Simulation summary

* monoclinic ZrO2 (P21/c), Mg on Zr's site next to Ta on Zr's site, charge 0, spin 1/2, about C1 symmetry, nucleus: Zr with 7 O at 2.06 to 2.26 Å, 2.26 Å from the atom with the most spin: PBEsol on HSE06 geometries (remark: this charge is never the stable one) quadrupolar coupling constant of ⁹¹Zr -27.9 MHz, atomic spin population (Voronoi partitioning) -0.012 electrons